DFT results

[r2SCAN meta-GGA] osmium (P6_3/mmc), N at an interstitial site (N_i), p(N2) = 1 bar, compound formation neglected (remark: this method missed its lab check on heats of solution): log10 of the nitrogen solubility (atoms per host atom) at 100 °C = -49.2, log10 of the nitrogen solubility (atoms per host atom) at 400 °C = -29.3, log10 of the nitrogen solubility (atoms per host atom) at 800 °C = -20.1